First-principles data

| compound | symmetry | system | theory | remark | result |
|---|---|---|---|---|---|
| ordered In₀.₂₅Al₀.₇₅As | No. 215 | Mo substituting for In (Mo_In), an ordered alloy | DD-RSH-CAM | less sure for a partly filled d or f shell | transition level above valence band (+1/0) 1.04 eV; transition level below conduction band (+1/0) 1.22 eV |
| Sn at the coincidence interface of Cu(111) with two sheets of 2H-MoS2 | - | one solute atom per 1.04 nm², matched at 19:12 surface cells, rotated by 6.6°, MoS2 strained by -0.2% and -0.2% | r²SCAN+rVV10 | the same calculation in r2SCAN missed its lab check; an idealized interface, with no sites tried inside the MoS2; includes a transfer of charge that parted faces wouldn't have | Rice-Wang change in the work of separation per solute atom (negative if embrittling) (solute on the MoS2 fracture surface) 1.79 eV; change in the work of separation per area (solute on the MoS2 fracture surface) 0.28 J/m² |
| GaN (0001) terminated by OH on 75% of the top Ga sites and H₂O on the other 25% | - | reaction O-H* + TiCl4 → O-TiCl3* + HCl (first ligand exchange), 1.05 nm² cell | r²SCAN+rVV10 | other bonds change too; the polar slab has an unscreened field | length of the new Ti-O bond in the product 1.78 Å |
| a-In–Ga–Zn–O with cation ratio In:Ga:Zn = 2:1:2 | - | O atom (bonded to 2 In and 1 Ga; to 2 In, 1 Ga and 1 Zn without the defect; 2.79 Å from the defect) at an O vacancy holding one H (charge -1; as H on metal; the missing O was bonded to 3 In and 1 Ga; nearest metals Ga at 1.8 Å, In at 2.2 Å, In at 2.4 Å, In at 2.5 Å and Ga at 3.4 Å) | DFT (r2SCAN) | such values missed their lab check; a learned potential made the glass; it may ionize in a larger cell; metals trap two of the electrons, and in HSE06 such forms are almost never as stable as charge +1 | quadrupole coupling C_Q of ¹⁷O 3.43 MHz; field-gradient asymmetry η 0.33 |
| rocksalt MgO/ZnO (110) superlattice | - | 2 and 2 cation planes in turn, stress-free, space group Pmmn | DD-PBE0 on r²SCAN+rVV10 geometries | not checked against measurements | computed band gap 5.07 eV |
| α-cristobalite SiO2(101) with 4.9 single silanols per nm² | - | reaction O-InMe2* + OH → O-InMe(OH)* + Me (ligand's substitution by a radical; following O-H* + InMe3 → O-InMe2* + CH4; the grafted In is bonded to one O and one OH of the surface), 1.63 nm² cell | HSE06-D3(BJ)//r²SCAN+rVV10 with a ωB97M-V cluster correction | not checked against measurements | reaction energy (from the separated reactants to the separated products) -1.27 eV; reaction energy (from the separated reactants to the adsorbed products, before desorption) -1.54 eV; desorption energy of the gaseous product 0.27 eV |
| the aqueous cleavage of the Si-H bond of SiH(GeH3)2-H (a cluster model of SiGe) by water (helped by H3PO4) | - | 3 further explicit waters, etchant at 1 mol/L, direct path with no adduct | ωB97M-V/SMD//B3LYP-D4 | this method missed its lab check | gas-phase electronic part of the Gibbs energy barrier at 25 °C 93.1 kJ/mol; continuum solvation part of the Gibbs energy barrier at 25 °C -4.5 kJ/mol; zero-point part of the Gibbs energy barrier at 25 °C -3.9 kJ/mol; thermal enthalpy part of the Gibbs energy barrier at 25 °C -0.7 kJ/mol; entropic (-TΔS) part of the Gibbs energy barrier at 25 °C 55.3 kJ/mol |
| Si dangling bond backed by two Si and one Ge near the SiO₂/Si₀.₇₅Ge₀.₂₅(110) interface, with the Si₀.₇₅Ge₀.₂₅ strained to Si | - | 0.8 Å into the Si0.75Ge0.25 from interface 2, total charge 0, reaction: Si-H → bare Si + H in a nearby bond | DFT (r2SCAN) | one path at one site in one model; more than one step, with one saddle converged; the same calculation in HSE06 missed its lab check | forward barrier 2.61 eV |
| Y-doped antipolar Pbca HfO₂ (Y on 6.25% of cation sites, compensating vacancies on 1.56% of O sites) with the dopants filling adjacent cation planes normal to the polar-phase c axis one after another | - | stress-free, Hf30Y2O63 cell | DFT (LDA) | not checked against measurements | computed band gap (counting any defect levels) 3.42 eV |
| amorphous indium-zinc oxide (5:1 In:Zn) | - | O atom (neighbours Zn at 1.98 Å (which has 4 O), In at 2.14 Å (5 O), In at 2.15 Å (6 O), In at 2.39 Å (5 O)), defect-free, quenched sample 3, 1 eV broadening, energy scale calibrated to ZnO's measured peak | r²SCAN with half a core hole | such values missed their lab check; a learned potential made the glass | onset of the O K-edge absorption (where the cross-section reaches 0.25 Mb) 531.05 eV; centroid of the O K-edge absorption (over 528 to 548 eV) 538.45 eV; peak energy of the O K-edge absorption (1st of 4 peaks) 532.9 eV; peak energy of the O K-edge absorption (2nd of 4 peaks) 535.5 eV; peak energy of the O K-edge absorption (3rd of 4 peaks) 538.5 eV; peak energy of the O K-edge absorption (4th of 4 peaks) 542.8 eV |
| Ge-substituted γ-InSe (R3m, 6.25% Ge on the In site, 1.1×10²¹ cm⁻³) | - | bulk layered crystal, periodic array of neutral dopants, site beside 3 Se and 1 In (in its layer's upper half, along z), at the undoped r2SCAN+rVV10 lattice, site symmetry 3m, no spin-orbit coupling | LAK on r²SCAN+rVV10 geometries | not checked against measurements; another form is close in energy, and other methods may prefer it; its carriers are neither clearly free nor bound | computed mean energy of the majority-spin impurity band in the gap (above the valence band edge) 0.96 eV; computed bottom of the majority-spin impurity band in the gap (above the valence band edge) 0.27 eV; computed top of the majority-spin impurity band in the gap (above the valence band edge) 1.27 eV; filling of the majority-spin impurity band in the gap 79 %; share on Ge of the majority-spin impurity band in the gap 25 %; share on Ge's neighbors of the majority-spin impurity band in the gap 53 % |
| atomic H adsorbed on Al-terminated θ-CuAl2(001) precovered with 19.2 H per nm² | - | 1.46 nm² cell | rev-vdW-DF2 | this method missed its lab check on clean surfaces | formation energy (against H2(g)) -0.09 eV; change in adsorption energy from the clean surface (positive if weaker) 0.00 eV |
| amorphous gallium-zinc oxide (1:1 Ga:Zn) | - | Ga atom (bonded to 4 O; 2.38 Å from the defect) at interstitial H (charge +1; as a hydroxyl; nearest metals Ga at 2.4 Å, Zn at 2.6 Å, Zn at 2.6 Å, Ga at 2.6 Å and Zn at 2.7 Å) | DFT (r2SCAN) | such values missed their lab check; a learned potential made the glass | quadrupole coupling C_Q of ⁷¹Ga -8.8 MHz; field-gradient asymmetry η 0.49 |
| diamond cubic Si | - | Bi–vacancy pair (Bi_Si–Va_Si), charge 0, spin 1/2, about Cs symmetry, nucleus: Si with 4 Si at 2.36 Å, 3.83 Å from the atom with the most spin, mean of 2 alike | DD-PBE0 on HSE06 geometries | the ground state is unsure; may be spin-contaminated; the isotropic part lacks core polarization | isotropic ²⁹Si hyperfine coupling a -20.3 MHz; axial ²⁹Si hyperfine coupling b (A∥ = a + 2b) -4.14 MHz |
| aqueous conversion of [Cd(CH2N5)2(H2O)4] (distorted octahedral, singlet, ligand bound by 2 ring N) to [Cd(CH2N5)2(H2O)2] (tetrahedral, singlet, ligand bound by 2 ring N) | - | balanced by liquid water; ligand, in any protonation state: 5-aminotetrazolate | r²SCAN-D4/SMD//B3LYP-D4 with no outer waters | not checked against measurements | standard Gibbs energy change at 25 °C 24.3 kJ/mol |
| the reaction SiH3Br* → SiH2Br* + H* on Si-terminated ZrSi2(021) (axes c < a < b) | - | - | optB88-vdW//rev-vdW-DF2 | the same calculation in rev-vdW-DF2 missed its lab check | activation barrier from the adsorbed reactant 0.23 eV; energy of the transition state relative to the gas-phase reactant -0.32 eV |
| aqueous-phase Zn–O bond scission by HCl in the Zn(OH)(H₂O)₂–OIn(OH)₂(H₂O) cluster model of In-, Ga-, Zn- or Sn-based oxides (IGZO, ITO, etc.) | - | 3 further explicit waters, etchant at 1 mol/L, its parts already together, a path on which the metal first binds the new group | r²SCAN-D4/SMD//B3LYP-D4 | this method missed its lab check; the metal has fewer neighbors than in many solids, so may react far more easily than its film; the metal may hold too few waters; ωB97M-V's barriers on metals are below measured ones; forms with a further bridge, which can be much lower, were left out | Gibbs energy barrier at 25 °C (largest rise from the reactants or any minimum reached first) 42.4 kJ/mol; log10 of the Eyring rate per bond in s⁻¹ (25 °C, 1 mol/L of preassociated etchant) 5.4 |
| aqueous [TiCl4(OH)(H2O)]²⁻ | - | octahedral, doublet | B3LYP-D4/C-PCM with 12 explicit outer waters | - | mean bond length from Ti to Cl 2.524 Å; mean bond length from Ti to hydroxide 1.891 Å; mean bond length from Ti to water 2.167 Å; number of hydrogen bonds donated to the outer waters 3; number of hydrogen bonds accepted from the outer waters 11 |
| a single Ag adatom on Au(111) under 3% of biaxial tension | - | - | r²SCAN+rVV10 | - | distance to the nearest Au atom (at its lowest site) 2.69 Å; height above the clean surface's outermost atom (at its lowest site) 1.91 Å; Bader charge (at its lowest site) 0.23 e; magnitude of its Hirshfeld spin moment (at its lowest site) 0.00 μB; energy in the hcp hollow less that in the fcc hollow 0.039 eV |
| the gas-phase ligand exchange SiHCl3 + SiF4 → SiHCl2F + SiClF3 | - | - | transition-state theory with Eckart tunneling on r²SCAN-D4//ωB97X-D3(BJ) | not checked against measurements | log10 of the rate constant in cm³ molecule⁻¹ s⁻¹ (100 °C, high-pressure limit) -36.5; log10 of the rate constant in cm³ molecule⁻¹ s⁻¹ (200 °C, high-pressure limit) -31.8; log10 of the rate constant in cm³ molecule⁻¹ s⁻¹ (300 °C, high-pressure limit) -28.7; log10 of the rate constant in cm³ molecule⁻¹ s⁻¹ (400 °C, high-pressure limit) -26.5 |
| the aqueous cleavage of the Si-Cl bond of Si(SiH3)3-Cl (a cluster model of silicon after a halogen's etch) by OH⁻ | - | 1 further explicit water, etchant at 1 mol/L, direct path with no adduct | PBE0-D3(BJ)/SMD//B3LYP-D4 | this method missed its lab check; rough, as its top isn't a saddle; with so few waters the barrier may be far off | Gibbs energy barrier at 25 °C (largest rise from the reactants or any minimum reached first) 33.4 kJ/mol; log10 of the Eyring rate per bond in s⁻¹ (25 °C, 1 mol/L of etchant) 6.9 |
| CHCHCCHC adsorbed on Ir(100) | - | - | r²SCAN+rVV10//rev-vdW-DF2 | the same calculation in rev-vdW-DF2 missed its lab check | formation energy (against CH4(g) and H2(g)) 4.44 eV |
| Al₂O₃/GaN(0001) | - | Ga atom (bonded to 3 N at 1.99 to 2.05 Å; 1.8 Å from the defect's centre; 0.6 Å into the GaN from the interface at the Ga face (0001) of GaN) at an O vacancy (charge 0; 1.1 Å into the amorphous Al2O3 from the interface at the Ga face (0001) of GaN) in a stack | PBEsol ΔSCF on HSE06 geometries | atoms' shifts narrowly missed their lab check; one small model of the interface; the glass has partly ordered | core-level Ga 2p binding-energy shift (relative to the same atom without the defect) -0.55 eV; initial-state part of the Ga 2p shift (relative to the same atom without the defect) -0.09 eV; final-state (screening) part of the Ga 2p shift (relative to the same atom without the defect) -0.46 eV |
| a-In–Ga–Zn–O with cation ratio In:Ga:Zn = 1:4:1 | - | H atom (neighbours Ga at 1.70 Å (which has 5 O), Ga at 1.77 Å (5 O); nearest O at 2.20 and 2.30 Å) at an O vacancy with one H 3.7 Å away (charge 0; as H on metal; the missing O was bonded to 3 Ga; the metals nearest to the vacant site are Ga at 1.5 Å, Zn at 2.1 Å, Ga at 2.6 Å, Ga at 3.1 Å and In at 4.0 Å) | HSE06 on r²SCAN geometries | a learned potential made the glass; this form is never the stable one in HSE06 | net s spin on the atom (in its PAW sphere) 0.002 electrons |